Relaxed structures from a DFT study of Al on Si's site next to B on C's site in SiC (F-43m)

They can include metastable forms and reference structures, such as a clean host or a free molecule. Learned potentials proposed many of the starting structures, and made any amorphous part.

A periodic cell (AlBC127Si127), relaxed in HSE06:
256
Lattice="-8.6976 8.6976 8.6976 8.6976 -8.6976 8.6976 8.6976 8.6976 -8.6976" pbc="T T T"
Si 6.527 8.695 -6.526
C 7.602 5.431 -5.429
C 5.437 7.611 -5.437
Si 8.697 4.345 -4.345
Si 4.348 4.35 -4.349
Si 6.52 6.523 -4.347
Si 4.349 8.697 -4.35
C 3.262 3.264 -3.263
C 7.61 3.263 -3.259
C 11.96 3.261 -3.259
C 5.434 5.437 -3.26
C 9.785 5.436 -3.262
C 3.262 7.612 -3.261
C 7.611 7.611 -3.263
C 5.435 9.786 -3.261
Si 4.35 2.177 -2.176
Si 8.704 2.181 -2.173
Si 13.046 2.175 -2.173
Si 2.176 4.349 -2.173
Si 6.523 4.35 -2.174
Si 10.874 4.35 -2.175
Si 4.348 6.524 -2.174
Si 8.698 6.523 -2.176
Si 2.173 8.698 -2.174
Si 6.524 8.697 -2.175
Si 4.344 10.87 -2.17
C 3.264 1.089 -1.09
C 7.624 1.101 -1.086
C 11.959 1.087 -1.086
C 1.087 3.261 -1.087
C 5.437 3.264 -1.088
C 9.789 3.266 -1.086
C 3.261 5.437 -1.087
C 7.611 5.438 -1.088
C 1.088 7.611 -1.086
C 5.435 7.612 -1.088
C 3.259 9.787 -1.085
Si 4.368 0.02 0.006
Si 8.699 0.002 0
Si 13.047 -0.001 0
Si 2.177 2.173 -0.003
Si 6.531 2.184 0
Si 10.873 2.175 0
Si 0 4.348 0
Si 4.347 4.349 -0.002
Si 8.7 4.353 0
Si 2.174 6.524 0
Si 6.522 6.524 -0.001
Si 4.348 8.698 0.001
Si 2.171 10.87 0.003
C 7.612 -1.085 1.09
C 3.343 -1.048 1.126
C 1.092 1.079 1.082
C 5.452 1.105 1.09
C 9.786 1.087 1.087
C 14.135 1.086 1.087
C -1.086 3.26 1.087
C 3.261 3.261 1.086
C 7.614 3.268 1.086
C 11.959 3.262 1.089
C 1.088 5.435 1.086
C 5.431 5.437 1.082
C 9.786 5.438 1.088
C -1.088 7.609 1.087
C 3.259 7.611 1.086
C 7.61 7.61 1.086
C 1.084 9.783 1.09
C 5.437 9.78 1.092
C 3.26 11.924 1.129
C 1.048 14.052 1.126
C -1.08 16.303 1.082
Si 4.368 -2.168 2.194
Si 8.699 -2.174 2.176
Si 13.047 -2.175 2.173
Si 2.191 0.004 2.178
Si 6.525 0.003 2.178
Si 10.871 -0.003 2.171
Si 0.003 2.17 2.171
Si 4.352 2.178 2.174
Si 8.695 2.174 2.171
Si 13.047 2.174 2.174
Si -2.174 4.348 2.174
Si 2.174 4.348 2.173
Si 10.87 4.349 2.174
Si 6.516 4.35 2.167
Si 0.002 6.524 2.171
Si 4.345 6.523 2.172
Si 8.695 6.524 2.173
Si 2.174 8.696 2.176
Si 6.523 8.694 2.176
Si -0.004 10.87 2.178
Si 4.351 10.851 2.198
Si 2.168 13.027 2.194
Si -0.005 15.204 2.178
C 7.596 5.437 3.248
C 3.264 -3.264 3.264
C 7.624 -3.26 3.275
C 11.959 -3.26 3.261
C 1.092 -1.093 3.254
C 5.452 -1.085 3.28
C 9.786 -1.088 3.262
C -1.086 1.086 3.26
C 3.266 1.095 3.269
C 7.612 1.088 3.263
C 11.959 1.083 3.258
C -3.263 3.262 3.263
C 1.087 3.26 3.26
C 5.434 3.264 3.261
C 9.78 3.26 3.257
C -1.084 5.436 3.258
C 3.259 5.436 3.261
C 1.087 7.609 3.262
C 5.429 7.609 3.258
C -1.089 9.783 3.263
C 3.26 9.771 3.275
C 1.084 11.943 3.28
Si 2.177 -2.177 4.347
Si 10.873 -2.174 4.35
Si 0.003 -0.003 4.344
Si 8.695 -0.004 4.348
Si -2.175 2.174 4.349
Si 6.518 2.172 4.347
Si 10.86 2.162 4.336
Si 0 4.348 4.348
Si 4.347 4.349 4.349
Si 8.673 4.346 4.328
Si -2.163 6.535 4.336
Si 2.174 6.522 4.35
Si 6.513 6.523 4.341
Si 0.003 8.7 4.348
Si -2.173 10.877 4.347
Si 4.35 -4.35 4.351
Si 8.704 -4.348 4.355
Si 6.531 -2.174 4.358
Si 4.352 0 4.353
Si 2.174 2.177 4.351
Si 4.347 8.69 4.355
Si 2.174 10.864 4.358
C 7.61 -5.433 5.437
C 5.437 -3.262 5.438
C 9.789 -3.261 5.441
C 3.261 -1.088 5.436
C 7.614 -1.089 5.443
C 1.087 1.086 5.434
C 5.434 1.087 5.439
C 9.78 1.083 5.435
C 11.959 3.246 5.42
C -1.089 3.262 5.437
C 3.26 3.263 5.438
C 7.602 3.257 5.431
C -3.247 5.436 5.42
C 1.085 5.435 5.436
C 5.433 5.435 5.435
C 9.742 5.437 5.401
C -1.083 7.615 5.435
C 3.26 7.606 5.441
C 7.592 7.613 5.42
C -3.258 9.792 5.432
C 1.088 9.781 5.443
C 5.433 9.785 5.437
Si 8.697 -6.519 6.52
Si 6.523 -4.348 6.525
Si 4.347 -2.176 6.523
Si 8.7 -2.175 6.527
Si 2.174 -0.001 6.522
Si 6.516 -0.007 6.524
Si 0 2.174 6.522
Si 4.347 2.175 6.524
Si 8.673 2.154 6.521
Si 2.173 4.35 6.524
Si 6.52 4.347 6.521
Si 10.763 4.302 6.476
Si -2.173 4.353 6.527
Si -0.001 6.524 6.523
Si 4.348 6.521 6.525
Si 8.677 6.529 6.504
Si -4.302 6.632 6.476
Si -2.154 8.722 6.521
Si 2.174 8.695 6.527
Si 6.519 8.698 6.52
B -5.254 5.254 7.428
C 7.603 -7.603 7.606
C 5.434 -5.434 7.612
C 3.261 -3.261 7.611
C 7.611 -3.262 7.612
C 1.088 -1.088 7.61
C 5.431 -1.092 7.611
C -1.084 1.083 7.61
C 3.259 1.087 7.61
C 7.596 1.074 7.612
C -3.247 3.246 7.61
C 9.742 3.227 7.612
C 1.085 3.262 7.61
C 5.433 3.261 7.61
C -1.09 5.438 7.612
C 3.26 5.436 7.611
C 7.608 5.433 7.608
C 1.086 7.609 7.612
C 5.436 7.61 7.611
C -3.227 7.653 7.612
Si 6.521 -6.521 8.697
Si 4.348 -4.348 8.698
Si 2.174 -2.175 8.698
Si 6.522 -2.176 8.698
Si 0.002 -0.003 8.698
Si 4.345 -0.003 8.697
Si 8.695 -0.001 8.698
Si -2.163 2.162 8.709
Si 2.174 2.175 8.696
Si 6.513 2.166 8.698
Si -0.001 4.349 8.699
Si 8.677 4.33 8.704
Si 4.348 4.35 8.696
Si -2.173 6.527 8.701
Si 2.174 6.523 8.697
Si 6.524 6.521 8.695
Si -4.302 4.302 8.806
Al -6.62 6.62 8.794
C 5.435 -3.262 9.786
C 3.259 -1.088 9.786
C 1.087 1.087 9.784
C 5.429 1.083 9.783
C 7.592 3.245 9.787
C -1.083 3.26 9.79
C 3.26 3.266 9.78
C -3.227 5.437 9.827
C 1.086 5.438 9.784
C 5.436 5.436 9.784
C 3.262 7.609 9.784
Si 4.348 -2.173 10.872
Si 2.174 0.002 10.871
Si 6.523 0.002 10.868
Si 0.003 2.174 10.874
Si 4.347 2.181 10.865
Si -2.154 4.346 10.896
Si 6.519 4.345 10.872
Si 2.174 4.353 10.869
C 3.26 1.101 11.946
C 3.259 -3.26 11.961
C 1.084 -1.085 11.957
C 5.437 -1.082 11.955
C -1.089 1.088 11.958
C -3.258 3.257 11.967
C 1.088 3.268 11.955
C 5.433 3.263 11.959
Si 4.344 -4.345 13.045
Si 2.171 -2.171 13.045
Si -0.004 0.003 13.044
Si 4.351 0.024 13.026
Si 2.174 2.184 13.038
Si -2.173 2.172 13.051
C 3.26 -1.045 14.099
C 1.084 1.105 14.117
Si 2.168 0.02 15.202
C 1.048 -1.048 16.227
Si -0.004 0.004 17.379

A periodic cell (AlBC127Si127, charge -1, net moment 1 μB), relaxed in HSE06:
256
Lattice="-8.6976 8.6976 8.6976 8.6976 -8.6976 8.6976 8.6976 8.6976 -8.6976" pbc="T T T"
Si 6.528 8.694 -6.527
C 7.598 5.434 -5.424
C 5.436 7.61 -5.437
Si 4.349 8.698 -4.35
Si 4.348 4.349 -4.348
Si 6.519 6.522 -4.346
C 3.262 3.263 -3.262
C 7.61 3.262 -3.259
C 11.959 3.261 -3.261
C 5.432 5.437 -3.258
C 9.785 5.436 -3.262
C 3.262 7.612 -3.261
C 7.61 7.61 -3.262
C 5.436 9.785 -3.262
Si 8.703 2.179 -2.174
Si 13.045 2.175 -2.174
Si 2.175 4.347 -2.173
Si 6.522 4.349 -2.174
Si 10.873 4.35 -2.176
Si 4.347 6.524 -2.173
Si 8.698 6.523 -2.177
Si 2.174 8.701 -2.174
Si 6.524 8.698 -2.176
Si 4.346 10.878 -2.172
C 7.622 1.099 -1.087
C 11.959 1.087 -1.086
C 1.087 3.261 -1.087
C 5.436 3.263 -1.088
C 9.789 3.266 -1.087
C 3.261 5.436 -1.087
C 7.611 5.437 -1.088
C 1.088 7.611 -1.086
C 5.435 7.612 -1.088
C 3.26 9.787 -1.086
Si 4.36 0.007 0.01
Si 8.697 0.001 0
Si 13.048 -0.001 0
Si 2.176 2.168 -0.002
Si 6.529 2.181 0
Si 10.873 2.175 0.001
Si 0.001 4.346 0
Si 4.347 4.347 -0.002
Si 8.7 4.352 0
Si 2.175 6.524 -0.001
Si 6.522 6.524 -0.001
Si -0.002 8.698 0
Si 4.348 8.701 0
Si 2.172 10.877 0.002
Si -0.008 13.035 0.01
C 7.612 -1.085 1.089
C 3.328 -1.034 1.14
C 1.089 1.083 1.085
C 5.451 1.104 1.089
C 9.785 1.087 1.086
C 14.134 1.087 1.087
C -1.087 3.261 1.087
C 3.261 3.261 1.086
C 7.614 3.267 1.085
C 11.959 3.262 1.088
C 1.089 5.435 1.084
C 5.432 5.436 1.083
C 9.786 5.437 1.088
C -1.087 7.609 1.086
C 3.26 7.611 1.086
C 7.61 7.609 1.086
C 1.085 9.783 1.089
C 5.438 9.78 1.091
C 3.262 11.929 1.122
C 1.034 14.067 1.139
C -1.084 16.306 1.085
Si 4.36 -2.164 2.182
Si 8.697 -2.174 2.175
Si 13.048 -2.175 2.173
Si 2.192 0.002 2.176
Si 6.524 0.002 2.177
Si 10.872 -0.004 2.17
Si 0.003 2.169 2.171
Si 4.351 2.175 2.175
Si 8.697 2.174 2.172
Si 13.047 2.173 2.175
Si -2.174 4.348 2.175
Si 2.174 4.346 2.173
Si 6.518 4.35 2.169
Si 10.871 4.349 2.178
Si 0.003 6.523 2.17
Si 4.345 6.523 2.171
Si 8.696 6.523 2.175
Si 2.174 8.698 2.175
Si 6.523 8.695 2.175
Si -0.003 10.871 2.177
Si 4.348 10.859 2.189
Si -2.176 13.044 2.176
Si 2.163 13.035 2.181
Si -0.002 15.203 2.176
C 7.598 5.436 3.249
C 7.622 -3.262 3.273
C 11.959 -3.261 3.261
C 1.089 -1.09 3.258
C 5.451 -1.085 3.278
C 9.785 -1.089 3.261
C -1.087 1.086 3.261
C 3.263 1.1 3.274
C 7.612 1.088 3.263
C 11.958 1.079 3.253
C -3.262 3.262 3.262
C 1.087 3.261 3.261
C 5.435 3.264 3.262
C 9.781 3.259 3.257
C -1.079 5.437 3.253
C 3.26 5.435 3.261
C 1.088 7.609 3.261
C 5.43 7.609 3.257
C -1.089 9.783 3.263
C 3.261 9.773 3.273
C 1.085 11.944 3.278
Si 2.176 -2.176 4.343
Si 10.873 -2.174 4.35
Si 0.003 -0.003 4.344
Si 4.351 0.001 4.349
Si 8.697 -0.002 4.349
Si -2.175 2.174 4.349
Si 6.521 2.174 4.348
Si 10.868 2.164 4.338
Si -0.001 4.348 4.347
Si 4.348 4.349 4.35
Si 8.682 4.349 4.335
Si -2.164 6.526 4.338
Si 2.173 6.522 4.349
Si 6.517 6.524 4.342
Si 0.002 8.698 4.349
Si -2.174 10.874 4.348
Si -0.002 13.044 4.349
Si 8.703 -4.348 4.353
Si 6.529 -2.174 4.355
Si 2.175 2.178 4.352
Si -4.352 4.351 4.355
Si 4.347 8.692 4.353
Si 2.173 10.866 4.355
C 7.61 -5.433 5.437
C 5.436 -3.262 5.437
C 9.789 -3.262 5.44
C 3.261 -1.088 5.435
C 7.614 -1.089 5.442
C 1.087 1.087 5.435
C 5.435 1.087 5.439
C 9.781 1.082 5.433
C 11.953 3.238 5.413
C -1.088 3.262 5.436
C 3.26 3.265 5.44
C 7.604 3.258 5.432
C -3.239 5.442 5.413
C 1.086 5.436 5.436
C 5.434 5.435 5.435
C 9.749 5.435 5.406
C -1.083 7.614 5.433
C 3.261 7.606 5.44
C 7.593 7.612 5.42
C -3.258 9.791 5.432
C 1.089 9.781 5.441
C 5.433 9.785 5.437
Si 6.522 -4.348 6.523
Si 4.347 -2.176 6.521
Si 8.7 -2.174 6.526
Si 2.174 -0.001 6.521
Si 6.518 -0.006 6.524
Si -0.001 2.173 6.522
Si 4.348 2.175 6.524
Si 8.682 2.161 6.524
Si 6.525 4.349 6.524
Si 10.81 4.318 6.492
Si -2.181 4.351 6.526
Si 2.173 4.35 6.525
Si -0.004 6.523 6.523
Si 4.35 6.522 6.525
Si 8.69 6.534 6.512
Si -4.319 6.585 6.492
Si -2.162 8.713 6.524
Si 2.174 8.695 6.526
Si 6.522 8.699 6.52
Si -4.35 10.869 6.524
B -5.345 5.344 7.518
C 7.597 -7.598 7.609
C 5.432 -5.432 7.611
C 3.261 -3.261 7.611
C 7.611 -3.262 7.612
C 1.089 -1.09 7.61
C 5.432 -1.092 7.611
C -1.079 1.079 7.611
C 3.26 1.087 7.61
C 7.598 1.075 7.61
C -3.239 3.238 7.616
C 9.749 3.231 7.61
C 1.085 3.262 7.61
C 5.434 3.261 7.61
C -1.09 5.437 7.611
C 3.261 5.436 7.611
C 7.61 5.434 7.609
C -3.232 7.646 7.61
C 1.086 7.609 7.612
C 5.436 7.61 7.61
C -5.435 9.785 7.609
Si 6.519 -6.52 8.696
Si 4.347 -4.347 8.699
Si 2.175 -2.175 8.698
Si 6.522 -2.176 8.698
Si 0.003 -0.004 8.697
Si 4.345 -0.003 8.698
Si -2.164 2.164 8.701
Si 2.173 2.175 8.696
Si 6.517 2.168 8.698
Si -0.004 4.349 8.698
Si 4.35 4.35 8.696
Si -2.18 6.525 8.7
Si 2.173 6.522 8.697
Si 6.529 6.522 8.696
Al -6.569 6.569 8.743
Si -4.318 4.318 8.758
C 5.435 -3.262 9.786
C 3.26 -1.089 9.785
C 1.088 1.087 9.784
C 5.43 1.083 9.783
C 7.593 3.246 9.787
C -1.083 3.259 9.789
C 3.261 3.266 9.78
C -3.232 5.435 9.82
C 1.086 5.437 9.783
C 5.436 5.436 9.784
C 3.262 7.608 9.782
Si 4.348 -2.174 10.875
Si 2.174 0.001 10.872
Si 6.523 0 10.87
Si 0.002 2.174 10.873
Si 4.347 2.179 10.867
Si -2.162 4.349 10.887
Si 2.174 4.352 10.869
C 3.261 1.099 11.947
C 3.26 -3.261 11.961
C 1.085 -1.085 11.957
C 5.438 -1.083 11.954
C -1.089 1.088 11.957
C -3.258 3.258 11.965
C 1.089 3.267 11.955
C 5.433 3.262 11.959
C -5.435 5.434 11.959
Si -0.003 0.002 13.046
Si 4.348 0.015 13.033
Si -2.174 2.174 13.049
Si 2.173 2.181 13.04
Si -4.35 4.349 13.044
Si 2.172 -2.172 13.052
C 3.262 -1.052 14.103
C 1.085 1.104 14.118
Si 2.163 0.007 15.209
Si -0.002 2.175 15.218
C 1.034 -1.034 16.241
Si -0.002 0.002 17.377

A periodic cell (AlBC127Si127, charge -2), relaxed in HSE06:
256
Lattice="-8.6976 8.6976 8.6976 8.6976 -8.6976 8.6976 8.6976 8.6976 -8.6976" pbc="T T T"
C 7.61 7.613 -7.61
Si 8.697 6.534 -6.524
Si 6.521 8.705 -6.509
C 7.61 5.438 -5.436
C 7.556 9.712 -5.363
C 5.411 11.962 -5.41
Si 8.696 4.352 -4.35
Si 6.521 10.858 -4.356
Si 6.521 6.526 -4.346
Si 4.349 8.697 -4.348
Si 8.68 8.693 -4.343
Si 4.344 13.043 -4.344
C 7.61 3.262 -3.262
C 5.435 5.433 -3.261
C 9.784 5.435 -3.261
C 3.259 7.61 -3.261
C 3.251 11.961 -3.252
C 7.611 7.59 -3.241
C 5.421 9.784 -3.246
Si 8.698 2.175 -2.174
Si 2.178 4.345 -2.178
Si 6.521 4.348 -2.172
Si 10.873 4.35 -2.176
Si 4.347 6.523 -2.173
Si 8.695 6.517 -2.168
Si 2.174 8.698 -2.174
Si 6.521 8.695 -2.176
Si 4.344 10.871 -2.172
Si 2.171 13.046 -2.172
C 7.609 1.091 -1.084
C 1.112 3.264 -1.111
C 5.435 3.262 -1.087
C 9.785 3.261 -1.086
C 14.098 3.257 -1.123
C 3.264 5.439 -1.09
C 7.611 5.429 -1.08
C 11.955 5.438 -1.089
C 1.09 7.616 -1.091
C 5.435 7.61 -1.084
C 3.257 9.787 -1.082
C 1.083 11.96 -1.084
C 3.262 14.131 -1.087
Si 0.014 0.007 -0.002
Si 8.698 0.003 0.003
Si 13.042 -0.004 0.004
Si 2.167 2.16 -0.002
Si 6.519 2.176 0.002
Si 10.878 2.176 0.001
Si 15.209 2.17 -0.011
Si 4.34 4.346 0.003
Si 8.698 4.346 0.003
Si 2.178 6.527 0.004
Si 6.521 6.521 0.001
Si -0.001 8.691 0.001
Si 4.35 8.701 0.001
Si 2.171 10.872 0.003
Si -0.001 13.05 0.002
C 1.16 1.014 1.034
C 7.61 -1.087 1.088
C 5.434 1.088 1.087
C 9.785 1.089 1.088
C 14.109 1.062 1.085
C 3.259 3.262 1.087
C 7.61 3.261 1.088
C 11.961 3.262 1.087
C 5.435 5.436 1.087
C 9.785 5.436 1.088
C 1.112 5.461 1.085
C -1.088 7.609 1.087
C 3.27 7.62 1.086
C 7.61 7.611 1.087
C 1.085 9.784 1.088
C 5.439 9.789 1.087
C -1.087 11.96 1.088
C 3.261 11.96 1.088
C 1.086 14.135 1.087
Si 8.696 -2.175 2.175
Si 13.041 -2.177 2.176
Si 2.179 -0.005 2.158
Si 6.52 0.002 2.174
Si 10.875 0.001 2.175
Al 0.018 2.157 2.193
Si 4.338 2.175 2.174
Si 8.698 2.176 2.173
Si 13.06 2.175 2.174
Si 6.519 4.348 2.174
Si 10.878 4.349 2.174
Si 2.167 4.351 2.189
Si -0.001 6.51 2.174
Si 4.351 6.528 2.176
Si 8.698 6.523 2.174
Si -2.174 8.691 2.174
Si 2.174 8.695 2.175
Si 6.525 8.701 2.175
Si -0.002 10.871 2.173
Si 4.349 10.873 2.175
Si 2.172 13.05 2.174
Si -2.173 13.05 2.174
C 3.262 -3.263 3.261
C 7.61 -3.262 3.263
C 1.089 -1.089 3.264
C 5.437 -1.088 3.261
C 9.784 -1.086 3.26
C 14.119 -1.102 3.263
C 3.263 1.085 3.264
C 7.61 1.092 3.257
C 11.957 1.086 3.263
C 1.16 3.316 3.335
C 5.434 3.262 3.261
C 9.785 3.261 3.26
C 7.609 5.433 3.258
C -1.09 5.461 3.287
C 3.276 5.451 3.263
C -3.266 7.616 3.265
C 1.088 7.613 3.263
C 5.44 7.615 3.26
C -1.087 9.784 3.26
C 3.26 9.786 3.26
C -3.259 11.96 3.258
C 1.082 11.96 3.257
Si 4.346 -4.348 4.35
Si 2.171 -2.17 4.346
Si 6.522 -2.172 4.35
Si 10.871 -2.175 4.348
Si 4.345 0.003 4.346
Si 8.697 0.006 4.343
Si 6.52 2.176 4.348
Si 10.875 2.175 4.349
Si 8.698 4.347 4.346
Si 0.014 4.351 4.342
Si 2.175 6.522 4.35
Si 6.524 6.522 4.346
Si -4.349 8.698 4.349
Si 0 8.695 4.349
Si 4.349 8.698 4.348
Si -2.173 10.872 4.346
Si 2.168 10.873 4.343
Si -4.347 13.046 4.346
Si 8.696 -4.349 4.356
Si 2.179 2.192 4.354
Si 4.346 4.351 4.351
Si -2.171 6.527 4.353
C 7.61 -5.435 5.438
C 5.433 -3.259 5.432
C 9.787 -3.258 5.431
C 3.261 -1.087 5.436
C 7.612 -1.073 5.423
C 1.089 1.085 5.439
C 5.437 1.088 5.437
C 9.784 1.09 5.435
C -1.088 3.262 5.434
C 7.61 3.262 5.436
C -3.265 5.439 5.439
C 5.439 5.437 5.437
C 9.782 5.431 5.432
C -5.436 7.61 5.434
C -1.089 7.62 5.445
C 3.262 7.613 5.437
C 7.609 7.602 5.426
C -3.257 9.787 5.432
C 1.085 9.786 5.435
C 5.432 9.782 5.431
C -5.427 11.961 5.426
C 3.248 11.958 5.423
C 3.282 3.261 5.457
C 1.088 5.451 5.451
Si 8.697 -6.523 6.537
Si 6.522 -4.347 6.534
Si 4.348 -2.174 6.523
Si 8.694 -2.163 6.513
Si 2.171 0.003 6.52
Si 6.522 -0.001 6.521
Si -0.001 2.175 6.513
Si 4.355 2.177 6.53
Si 8.696 2.174 6.524
Si -2.172 4.346 6.515
Si 2.176 4.351 6.521
Si 6.524 4.351 6.526
Si -4.348 6.523 6.522
Si 0.001 6.528 6.526
Si 4.349 6.524 6.524
Si 8.699 6.521 6.519
Si -6.523 8.697 6.524
Si -2.174 8.701 6.525
Si 2.173 8.698 6.524
Si 6.527 8.694 6.52
Si -4.347 10.871 6.519
Si 4.338 10.875 6.513
C 7.615 -3.226 7.575
C 1.086 -1.088 7.612
C 5.433 -1.083 7.608
C -1.088 1.088 7.609
C 3.262 1.088 7.612
C 7.61 1.087 7.611
C -3.262 3.262 7.61
C 1.086 3.262 7.609
C 5.443 3.261 7.618
C -1.088 5.436 7.61
C 3.262 5.437 7.614
C 7.61 5.437 7.611
C -3.259 7.61 7.61
C 1.085 7.615 7.615
C 5.433 7.608 7.608
C 9.786 7.595 7.596
C -5.421 9.784 7.596
C 3.256 9.782 7.607
C 7.608 9.76 7.586
Si 4.359 -4.347 8.697
Si 8.702 -4.337 8.686
Si 2.175 -2.172 8.697
Si 6.522 -2.185 8.697
Si -0.001 0.002 8.695
Si 4.346 -0.001 8.697
Si -2.173 2.176 8.694
Si 2.172 2.176 8.695
Si 6.526 2.173 8.701
Si -4.347 4.348 8.696
Si -0.001 4.348 8.694
Si 4.351 4.351 8.699
Si -6.521 6.526 8.696
Si -2.174 6.521 8.696
Si 2.171 6.522 8.699
Si 6.526 6.532 8.701
Si -4.351 8.695 8.696
B 7.564 -5.39 9.739
C 5.4 -3.226 9.79
C 3.248 -1.073 9.787
C 1.082 1.092 9.785
C 5.436 1.087 9.785
C -1.087 3.261 9.785
C 3.261 3.262 9.785
C -3.255 5.429 9.786
C 1.083 5.433 9.784
C 5.436 5.437 9.785
C -5.416 7.59 9.786
C 3.251 7.602 9.784
Si 6.511 -4.337 10.877
Si 4.338 -2.163 10.869
Si 2.168 0.006 10.872
Si -0.002 2.176 10.873
Si 4.349 2.174 10.871
Si -2.172 4.346 10.873
Si 2.171 4.347 10.873
Si -4.343 6.517 10.87
C 3.256 -3.258 11.963
C 1.085 -1.086 11.959
C -1.087 1.089 11.96
C 3.26 1.09 11.959
C -3.261 3.261 11.96
C 1.085 3.261 11.96
C 3.257 5.431 11.957
Si 2.173 -2.175 13.046
Si 0 0.001 13.05
Si 2.174 2.175 13.05
Si -2.174 2.176 13.053
C 1.088 1.086 14.132
